r2SCAN predicts that a thin (11$\bar{2}$0)-oriented layer of Ba-Mg-Au-Al compound Ba$_2$MgAu$_6$Al (about 10 Å thick (on the ordered crystal's own axes), with Pt for the outermost Au) has an electronic DOS in a window of about ±0.2 eV centered on the Fermi energy of 0.321 states/eV per atom.